PBEsol gives SnPb5S4Se2 (Cmmm) a theoretical density of 7.604 g/cm³, a nearest-neighbor distance averaged over all atoms of 2.931 angstrom, a cell parameter a of 5.948 angstrom, a b of 17.79 angstrom, a c-axis lattice parameter of 5.947 angstrom and a mean interatomic distance between lead and its 6 nearest neighbouring atoms of 2.978 angstrom.

PBE predicts that the (101) facet of CuO (No. 131) (7.6 Å film) has a work function φ of 5.5 eV. Measurements on CuO (C2/c) find a work function of 5.34 eV (photoelectric threshold of semiconductor, surface possibly not fully clean).

HSE06 gives B at the Si position (BSi) in ordered Ge1.5Si1.5N4 (No. 146) (1 in 6) a calculated largest eigenvalue gap in the neighborhood of the Fermi level of 3.935 eV, a calculated energy of the lowest unoccupied state relative to the highest occupied state of 0.000 eV, a total spin moment per cell of 1 Bohr magnetons and a maximum spin magnetic moment on a single atom of 0.113 Bohr magnetons.

PBE gives a neutral Ga-on-Sb antisite (next to 1 Ga and 3 In) in CuPt-ordered InGaSb2 (R3m) (28-atom cell) (remark: doubtful) a total spin moment per cell of 0.228 Bohr magnetons and a maximum spin magnetic moment on a single atom of 0.025 Bohr magnetons.

RPBE+D3 predicts that Ga2B4GeP5 (Cm) (close pair) has a calculated energy of the lowest unoccupied state relative to the highest occupied state of 0.000 eV.

PBE0@PBE predicts that a sheet of β-GaS (P63/mmc) (4 layers) has a calculated smallest direct gap of 3.605 eV. Experiment gives bulk GaS (hexagonal layered, P63/mmc) a smallest direct gap of 3.1 eV.

PBE predicts that a neutral Cr vacancy in spinel CdCr2S4 (Fd-3m) (28-atom cell) has a total spin moment per cell of 18 Bohr magnetons and a maximum spin magnetic moment on a single atom of 2.707 Bohr magnetons.

r²SCAN+D3(BJ) predicts that a neutral Sn-site vacancy (VSn) in HfSnPtSe6 (No. 156) (36-atom cell) (remark: doubtful) has a total spin moment per cell of 0.224 Bohr magnetons and a maximum spin magnetic moment on a single atom of 0.207 Bohr magnetons.